Simulation summary

a slab model of the orthorhombic Pca21 ZrO₂ (100) surface (free-standing, 6 cation layers) (polar axis ∥ c, uncapped, 1×2 cell, Zr-site Y doping in the surface cation plane, 2 Y and 1 O vacancy per 51 Å²) was studied in one-shot HSE06 on r2SCAN+rVV10 orbitals and geometries (remark: the same calculation in r2SCAN+rVV10 missed its lab check; the doped film is only metastable; the doped film is only metastable with the dopants in the middle), where its Y seg. energy vs. mid-slab position (favourable when negative) equals -0.326 eV per Y.
a free-standing (001) film of 6 cation layers cut from monoclinic (P21/c) HfO2 (2×1 cell, bare, doped with 2 Y for Hf and 1 O vacancy per 53 Å² cell, dopants in the outermost cation layer) was studied in LDA on r2SCAN+rVV10 geometries (remark: the same calculation in r2SCAN+rVV10 missed its lab check; the doped film is only metastable with the dopants in the middle), where its Y seg. energy vs. mid-slab position (favourable when negative) equals -1.253 eV per Y.